First-principles data

compound  space group  system  method  calculated bandgap energy [eV]
BaNiS3  P63/mmc  on the lattice of BaPdS3  HSE  0.7